Within BEEF-vdW, Ir$_\text{Pt}$ in NiPtSr$_{6}$ (P$\bar{3}$1c, no. 163) (1 in 4) is found to have a substitution energy of 1.47 eV.

Au$_\text{Ti}$ in half-Heusler GePtTi (F$\bar{4}$3m, no. 216) (1 in 8) was studied in rSCAN (remark: doubtful: it includes the strain energy of another functional's geometry), where its substitution energy equals 4.37 eV.

Te$_\text{Se}$ (3-fold site) in LaSe$_{8}$Zr$_{4}$ (R$\bar{3}$m, no. 166) (1 in 16) was studied in DFT (PBEsol), where its substitution energy equals 0.75 eV.

Within r2SCAN meta-GGA, Ag$_\text{Mg}$ in As$_{4}$BeMgSn$_{2}$ (I$\bar{4}$, no. 82) (1 in 4) is found to have a substitution energy of 1.99 eV.